First-principles data

Crystal  Symmetry  Method  K_0 [GPa]
Ti6CrGa5  Immm  DFT-PBEsol  136
ordered Sc2Co3In0.5Ga0.5  P-3m1  DFT-PBEsol  139
Y2Ag2Ga3  C2/m  DFT-PBEsol  88
Pt2Cu3Al2  R3m  PET-OMAD-S (machine-learned potential)  160